Computed values

At the DFT (r2SCAN) level, TiNb3Se2 (C2/m) shows an enthalpy of formation of -0.75 eV atom⁻¹.
At the DFT (r2SCAN) level, cubic intermetallic Rh2CoGa (Fm-3m) shows an enthalpy of formation of -0.37 eV atom⁻¹.
According to DFT (r2SCAN), orthorhombic Th2CoSi3 (thorium cobalt silicide) (Fmmm) has an enthalpy of formation of -0.79 eV atom⁻¹.
At the r2SCAN+rVV10 level, tetragonal Zn4GaSbSe8 (P-4) shows an enthalpy of formation of -0.58 eV atom⁻¹.